Calculated properties

## tetragonal stannous oxide, point defect N_O
DD-RSH-CAM results
distance from the N atom to its nearest neighbour, Sn (charge -1): 2.15 Å
displacement of the N atom from the lattice site (charge -1): 0.01 Å